DFT results

DFT-LDA gives the Na_Sr defect in SrAg₂AlSb in No. 107 (1/5 substitution) a ΔE_sub of 1.88 eV.

DFT (PBEsol) predicts that the Si_Ga defect (site 1 of 4) in InGa₂N₃ in No. 156 (1/12 substitution) has a ΔE_sub of -0.40 eV.

DFT (PBEsol) gives the B_P defect in antifluorite Ir₂P (1/8 substitution) (remark: doubtful: it includes the strain energy of another functional's geometry) a ΔE_sub of 1.72 eV.

DFT (PBE) gives Al substituting for Si (site 1 of 3) in SnSiC2 in P3m1 (1 in 9) (remark: doubtful: it includes the strain energy of another functional's geometry) a ΔE_sub of 0.61 eV.

DFT (PBEsol) gives the Sb_Sn defect (site 1 of 5) in SnC in No. 156 (1/15 substitution) a ΔE_sub of 1.66 eV.

SevenNet-0 (machine-learned potential) gives the Ag_Os defect in hcp Os (1/36 substitution) a ΔE_sub of 2.54 eV.

DFT (PBEsol) gives Ga substituting for C in C in Ia-3 (1 in 32) a ΔE_sub of 6.32 eV.

DFT (PBEsol) gives W substituting for Nb in Hf5NbC6 in P-3m1 (1 in 4) a ΔE_sub of 1.31 eV.

DFT (PBE) gives the As_Si defect in SrSi₂ in No. 164 (1/18 substitution) (remark: doubtful: it includes the strain energy of another functional's geometry) a ΔE_sub of -0.01 eV.

DFT (PBEsol) gives Se substituting for I in β-AgI in P63mc (1 in 18) a ΔE_sub of 1.24 eV.

DFT (PBE) gives the S_B defect in Li₃Zr₂Ir₃B in No. 160 (1/4 substitution) (remark: doubtful: it includes the strain energy of another functional's geometry) a ΔE_sub of 0.17 eV.

r2SCAN meta-GGA gives the As_Te defect (site 1 of 4) in Sb₄SeSTe₄ in No. 1 (1/12 substitution) a ΔE_sub of 0.57 eV.

DFT-LDA predicts that the Ga_Sn defect in TiSnS₄ in No. 156 (1/4 substitution) (remark: doubtful: it includes the strain energy of another functional's geometry) has a ΔE_sub of 0.06 eV.

PET-OMat-S (machine-learned potential) predicts that the Ga_Mg defect in MgGeO₃ ilmenite (1/8 substitution) has a ΔE_sub of 3.19 eV.

PBE+D3(BJ) predicts that the P_S defect in Mo₂SSe₃ in No. 156 (1/4 substitution) has a ΔE_sub of 1.55 eV.

PBE+D3(BJ) gives F substituting for O in cubic Ag2O in Pn-3m (1 in 8) (remark: doubtful: it includes the strain energy of another functional's geometry) a ΔE_sub of -0.16 eV.

rev-vdW-DF2 gives the P_Se defect in Mo₂SeTe₃ in No. 156 (1/4 substitution) a ΔE_sub of 0.90 eV.

MACE-MPA-0 (machine-learned potential) predicts that Na substituting for Mg (site 1 of 2) in Mg2SnS4 in Pnma (1 in 8) has a ΔE_sub of 1.47 eV.

PBE+D3(BJ) predicts that In substituting for Mo (site 1 of 4) in Mo4S4Se3Te in P3m1 (1 in 12) has a ΔE_sub of 3.56 eV.

DFT (PBEsol) predicts that the Ag_Ru defect in RuCuAl₄ in No. 97 (1/4 substitution) has a ΔE_sub of 1.71 eV.

PET-MAD-S 1.6 (machine-learned potential) gives the Ba_La defect in La₂CuSi₃ in No. 187 (1/8 substitution) a ΔE_sub of 1.16 eV.

MACE-MPA-0+D3(BJ) (machine-learned potential) predicts that the Si_Al defect (site 2 of 2) in GaAlO₃ in No. 146 (1/8 substitution) has a ΔE_sub of 1.12 eV.

DFT (PBEsol) predicts that N substituting for O (6-fold site) in Sr2NiWO6 in I4/m (1 in 18) (remark: doubtful) has a ΔE_sub of 3.87 eV.

DFT (PBE) gives the Si_Al defect (site 2 of 3) in GaAlN₂ in No. 8 (1/9 substitution) (remark: doubtful: it includes the strain energy of another functional's geometry) a ΔE_sub of 2.49 eV.

DFT-LDA gives the Al_Zn defect (site 2 of 2) in CdZnS₂ in No. 160 (1/8 substitution) (remark: doubtful: it includes the strain energy of another functional's geometry) a ΔE_sub of 0.50 eV.

DFT-LDA predicts that Sb substituting for Si (site 1 of 3) in GeSi9 in I-4 (1 in 27) (remark: doubtful: it includes the strain energy of another functional's geometry) has a ΔE_sub of 0.95 eV.

PW91 predicts that the Sb_Si defect in cubic BaSi₂ in No. 213 (1/16 substitution) (remark: doubtful: it includes the strain energy of another functional's geometry) has a ΔE_sub of 0.03 eV.

PBE+D3(BJ) predicts that the S_N defect (site 4 of 8) in Ge₃Si₃N₈ in No. 9 (1/16 substitution) (remark: doubtful: it includes the strain energy of another functional's geometry) has a ΔE_sub of 3.90 eV.

r2SCAN meta-GGA gives the S_As defect in Sb₃AsSe₃ in No. 160 (1/4 substitution) a ΔE_sub of 1.63 eV.

DFT (PBEsol) gives the Ge_P defect (site 4 of 6) in InGaP₂ in No. 6 (1/12 substitution) a ΔE_sub of 1.40 eV.

DFT (PBE) gives S substituting for N (site 1 of 4) in Mg2GeSiN4 in Pc (1 in 16) (remark: doubtful: it includes the strain energy of another functional's geometry) a ΔE_sub of 2.87 eV.

DFT (PBEsol) predicts that the Br_S defect (4-fold site) in Ag₅PS₄Cl₂ in No. 38 (1/12 substitution) has a ΔE_sub of 0.77 eV.